Simulation summary

Crystal & Case & Functional & Remark & Result \\
\hline
otherwise clean InN(11-20) & reaction H2(g) + C2H5* → H* + C2H6(g) (exchange with a surface group; the molecule's H atom bonds to the surface group's C atom, and the rest of the molecule stays on the surface) at a surface In atom, a neighbouring N bears H, 1.40 nm² cell & HSE06-D3(BJ)//r2SCAN+rVV10 & not checked against measurements & adsorption energy before reaction (negative if bound) -0.17 eV; reaction energy ΔE, separated reactants → separated products -0.16 eV; reaction energy from separated reactants to adsorbed products, before desorption -0.61 eV; energy needed to release the adsorbed product into the gas phase 0.44 eV \\
amorphous In-Zn oxide (In:Zn = 2:1) & Zn atom (bonded to 4 O; 3.53 Å from the defect) at an O vacancy holding one H (charge +1; as H on metal; the missing O was bonded to 3 In; nearest metals In at 1.7 Å, In at 2.0 Å, In at 3.3 Å, Zn at 3.5 Å and In at 3.6 Å) & LAK on r2SCAN geometries & such values missed their lab check; a learned potential made the glass; includes a lasting rearrangement of the glass & C_Q(⁶⁷Zn) 7.1 MHz \\